Computed values

Crystal; Case; Method; Remark; Hf 4f7/2 core ionization energy (relative to the vacuum level of the surface with no adsorbate, calibrated using one experimental peak) [eV]
clean (-111) face of HfO2 in the monoclinic phase; "surface Hf atom (bonded to 6 O and H; 1.4 Å below the adsorbate-free surface's top heavy atom) beside intact adsorbed SiH3(NiPr2), areal coverage of 0.76 per square nanometer"; PBEsol ΔSCF on r2SCAN+rVV10 geometries; "its lab check passed, but had no case like this; its calibration, in a metal, may not carry over; at best metastable, as a reacted form is lower; less sure for a transition metal in a compound"; 21.21